DFT results

formula; symmetry; system; method; remark; result; experiment
gas-phase EI fragmentation pathway HfCl3I + e⁻ → HfCl3 + I⁺ + 2e⁻; -; -; CCSD(T)//ωB97X-D3(BJ); "not checked against measurements; includes a large, rough spin-orbit shift"; thermochemical threshold energy at 0 K 13.91 eV; -
argon–palladium neutral-atom pair in isolation; -; lowest electronic state found, relative to the separate atoms; scalar-relativistic r²SCAN; not checked against measurements; "interaction energy (0.6 Å apart) 860.9 eV; interaction energy (0.7 Å apart) 517.6 eV; interaction energy (0.8 Å apart) 305.1 eV; interaction energy (0.9 Å apart) 183.1 eV; interaction energy (1 Å apart) 113.4 eV; interaction energy (1.1 Å apart) 72.22 eV"; -
parallel bilayer of H-MoTe2 midway between AbA BcB and AbA CaC stacking; -; at -4% biaxial strain, sites lettered from the bottom, anions in capitals; r²SCAN+rVV10; not checked against measurements; "energy relative to AbA BcB stacking 14.79 meV per unit cell; interlayer spacing between the facing atomic planes 3.777 Å"; -
Y dopant on the Hf site at the 180° (100) domain wall in orthorhombic Pca2_1 HfO2; -; with the tetragonal pattern reversed and the polar layers in register, charge -1, defect at (0, 0, 0) of the non-polar parent's cell, one defect per 51 Å² of wall, wall moving with oxygen crossing the cation plane; HSE06 on r²SCAN+rVV10 geometries; "not checked against measurements; uncorrected for its images' field, which can attract the wall"; "barrier for the wall to step through the defect (easier direction) 0.053 eV; barrier for the wall to step through the defect (harder direction) 0.234 eV; highest overall climb for the wall to pass the defect (easier direction) 0.265 eV; highest overall climb for the wall to pass the defect (harder direction) 0.274 eV"; -
one Y atom on free-standing pristine monolayer 1T-HfSe2; -; where it lands; r²SCAN+rVV10; this method missed its lab check; distance from the sheet's mid-plane 2.84 Å; -
underdense amorphous InGaZnO4 of density 5.24 g/cm³; -; "O atom (neighbours Zn at 1.98 Å (which has 4 O), Zn at 2.04 Å (4 O), In at 2.16 Å (4 O), In at 2.17 Å (5 O); 3.47 Å from the defect) at an O vacancy holding one H (charge -1; as H on metal; the missing O was bonded to 1 In, 1 Ga and 1 Zn; nearest metals Ga at 1.7 Å, Zn at 1.9 Å, Zn at 2.9 Å, In at 3.2 Å and In at 3.6 Å)"; DFT (r2SCAN); "such values missed their lab check; a learned potential made the glass; it may ionize in a larger cell; metals trap two of the electrons, and in HSE06 such forms are almost never as stable as charge +1"; "quadrupole coupling C_Q of ¹⁷O 2.65 MHz; field-gradient asymmetry η 0.68"; -
the gas-phase dissociative electron attachment e⁻ + SiHBr → SiBr⁻ + H; -; -; CCSD(T)//ωB97X-D3(BJ); not checked against measurements; thermochemical threshold energy at 0 K 1.72 eV; -
Si-terminated NiSi2(111) with subsurface interstitial H; -; 2.0 H atoms/nm², most stable site 2.58 to 5.16 Å deep; r²SCAN+rVV10 on rescaled rev-vdW-DF2 geometries; the same calculation in rev-vdW-DF2 missed its lab check on pure metals; "absorption energy (H taken from gaseous ½ H2, negative if exothermic) 1.76 eV; energy relative to H on the surface 2.19 eV"; -
atomic I adsorbed on Ru/Si-terminated CsCl-type RuSi(110); -; -; rev-vdW-DF2; this method missed its lab check; "adsorption energy (negative if bound) -2.73 eV; formation energy (against HI(g) and H2(g)) -1.60 eV"; -
MoN(CO)3* dissociation to Mo(CO)3* and N* on β-Mo2N(001) (Mo/N termination); -; -; RPBE//rev-vdW-DF2; -; activation barrier from the adsorbed reactant 0.40 eV; -
formation of Si(OH)2(ONH2)(SiH3) and SiH4 from NH2OH and Si(OH)2(SiH3)2 in aqueous solution; -; undissociated molecules at 1 mol/L in pure water, no explicit solvent; PBE0-D3(BJ)/SMD//B3LYP-D4; checked against only a few measurements; Gibbs energy of reaction at 25 °C -93.1 kJ/mol; -
one N atom replacing one O atom in amorphous In-Zn oxide (In:Zn atomic ratio 1:2); -; at an O site originally bonded to Zn at 1.95 Å, Zn at 2.03 Å, In at 2.12 Å, In at 2.51 Å, Fermi level at the conduction band minimum, against ½N2 and ½O2; DFT (r2SCAN); "a learned potential made the glass; not checked against measurements, and a related check on crystals missed; a single hole may be bound too weakly; one site in one model"; formation energy (charge 0) 4.58 eV; -
H interstitial in amorphous In-Ga-Zn-O (In:Ga:Zn = 1:2:1); -; 171-atom sample no. 8; HISS + transition-state theory with r²SCAN prefactors; "a learned potential made the glass; the activation energy is too high, to judge by measurements; the highest saddle's energy is only estimated"; "log10 of the defect's diffusivity in cm²/s (charge +1, at 100 °C) -24.1; log10 of the defect's diffusivity in cm²/s (charge +1, at 200 °C) -19.2; log10 of the defect's diffusivity in cm²/s (charge +1, at 300 °C) -16.0; log10 of the defect's diffusivity in cm²/s (charge +1, at 400 °C) -13.7"; -
gaseous AlMe2(hfac); -; name: (hexafluoroacetylacetonato)dimethylaluminium; ωB97M-V without VV10//ωB97X-D3(BJ); not checked against measurements; mean static electronic polarizability 18.2 Å³; -
SiCl4 bound to the Si-terminated (210) face of HfSi (unit cell with b < c < a); -; -; rev-vdW-DF2; -; "zero-point energy change on adsorption 0.01 eV; net Bader charge on the adsorbate -0.11 e; work function change on adsorption (one adsorbate per 1.07 nm²) -0.42 eV; highest harmonic wavenumber of the adsorbate 593 cm-1"; -
adsorbate-free W(110); -; reaction N2H4 → NHNH2* + H* (dissociative adsorption), 1.13 nm² cell; r²SCAN+rVV10; this method missed its lab check on barriers; "activation barrier (from the adsorbed state) 0.60 eV; transition-state energy (relative to the separated reactants) -1.44 eV; reverse barrier 2.04 eV"; -
gallium antimonide (GaSb); F-43m; substitutional Mg on the Ga sublattice at an anti-phase boundary on (110), charge -1; r²SCAN (VASP); not checked against measurements; "segregation energy (on the site nearest the fault plane, negative if bound) 0.466 eV; segregation energy (on the lowest site near the fault, negative if bound) -0.030 eV"; -
the reaction H2* → 2 H* on Ru(0001) precovered with 1.3 dmbd per nm²; -; 1.59 nm² cell, dmbd: 2,3-dimethylbutadiene; rev-vdW-DF2; "this method missed its lab check on clean surfaces' barriers; the clean surface's cell may differ in width"; energy of the transition state less that on the clean surface, both relative to the gas 0.03 eV; -
ZrO2/SiO2 bilayer on Si(001); -; interface 4, the lower (001) face of Si against SiO2; hybrid DFT (HSE06); "one small model of the interface; this method missed its lab check"; "valence band offset (VBM of Si less that of amorphous SiO2) 3.77 eV; conduction band offset (CBM of amorphous SiO2 less that of Si) 2.58 eV"; -
amorphous In-Ga-O with In:Ga = 2:1; -; "O atom (bonded to 2 In and 1 Ga; 3.00 Å from the defect) at an O vacancy (charge +2; the missing O was bonded to 3 In and 1 Ga; nearest metals In at 2.1 Å, Ga at 2.1 Å, In at 2.4 Å, In at 2.7 Å and Ga at 3.1 Å)"; DFT (r2SCAN); "not checked against measurements; a learned potential made the glass; without the cell's charged background, about 0.2 eV higher per unit of positive charge; with the core hole its sign may differ"; "initial-state O 1s binding-energy shift (relative to its element's mean in the defect-free film) 0.13 eV; initial-state O 1s binding-energy shift (relative to the same atom without the defect) 0.07 eV"; -
single Ru adatom on Mn-substituted Cu(111) (Mn in 1/4 of the top layer); -; -; r²SCAN+rVV10; "this method missed its lab check on metal adatoms; functionals disagree on its spin; the added element's arrangement is assumed"; adsorption energy from the free atom (negative if bound) -3.861 eV; -
alpha-quartz SiO2; P3221; Sn on Si's site next to a vacancy of O, charge +1, spin 1/2, about C1 symmetry, nucleus: O with 1 Si at 1.60 Å and 1 Sn at 1.93 Å, 1.93 Å from the atom with the most spin; DD-PBE0 on HSE06 geometries; this charge is never the stable one; "isotropic ¹⁷O hyperfine coupling a -66.7 MHz; axial ¹⁷O hyperfine coupling b (A∥ = a + 2b) -10.9 MHz; quadrupole coupling eQVzz/h of ¹⁷O -5.88 MHz; net spin on the atom (in its Voronoi cell) 0.064 electrons"; -
reaction Si2* → 2 Si* on Al-terminated γ-TiAl(110); -; -; rev-vdW-DF2; the saddle has no imaginary mode on a rigid slab; "Si-Si distance in the transition state (breaking bond) 3.80 Å; net Bader charge on the adsorbate in the transition state -2.64 e; zero-point correction to the forward barrier -0.02 eV"; -
removal of one chlorine atom from an isolated HfCl3(NC4H8) molecule to leave HfCl2(NC4H8); -; ligand: pyrrolidino; ωB97M-V//ωB97X-D3(BJ); not checked against measurements; bond dissociation energy at 0 K 5.33 eV; -
(Zn, Si)-codoped w-AlN with Zn on 25% and Si on 25% of cation sites; -; stress-free, one quasi-random Al24Zn12Si12N48 cell; r²SCAN+rVV10; -; "density 4.068 g/cm³; effective polar phonon frequency (perpendicular to c) 621 cm-1; effective polar phonon frequency (along c) 596 cm-1"; -
(Ca, Si)-codoped w-GaN with Ca on 25% and Si on 25% of cation sites; -; stress-free, one quasi-random Ga24Ca12Si12N48 cell; DFT (r2SCAN); not checked against measurements; electromechanical coupling kt² 5.0 %; -
SiHCl3(a) → SiCl3(a) + H(a) on Si-terminated t-MoSi2(112) predosed to a coverage of 16.9 F atoms/nm²; -; 1.24 nm² cell; optB88-vdW//rev-vdW-DF2; "not checked against measurements; the surface itself rearranges; the layer rearranges into a higher form than its reference, and a lower one may exist; may include a further rebuilding of the surface"; reaction energy (each species adsorbed separately) 1.17 eV; -
Σ53 (6-41)[11-2] symmetric tilt grain boundary in diamond-cubic Si; -; -; DFT (r2SCAN); "not checked against measurements; may depend on the cell's size"; work of separation 2.87 J/m²; -
HfBe2; P6/mmm; -; DFT (r2SCAN); the lattice has imaginary phonons at 295 K in one or more functionals; "lattice constant a 3.7779 Å; lattice constant c 3.1696 Å"; a = 3.788, c = 3.168 Å (AlB2 type)
polar o-Hf0.5Zr0.5O2 co-doped with cation-site Ta (6.25%) and anion-site N (3.12%); -; stress-free, one quasi-random Hf15Zr15Ta2O62N2 cell, single domain, axis 1 the long one and 3 along the polarization as counted from fluorite; r²SCAN+rVV10; -; "clamped-ion piezoelectric constant e33 0.64 C/m²; internal-strain part of the piezoelectric constant e33 -2.06 C/m²; clamped-ion elastic constant C33 447 GPa"; -
gas-phase dissociation Zn(CH2tBu)Cl → ZnCl + CH2tBu; -; -; r²SCAN-D4//ωB97X-D3(BJ); not checked against measurements; bond dissociation energy at 0 K 2.90 eV; -
gas-phase reaction Zr(NMe2)3(OEt) → ZrH(NMe2)3 + MeCHO; -; -; PBE0-D3(BJ); -; "magnitude of the transition state's imaginary frequency 182 cm-1; C-H distance in the transition state (breaking bond) 2.598 Å; Zr-O distance in the transition state (breaking bond) 2.483 Å; Zr-H distance in the transition state (forming bond) 1.921 Å"; -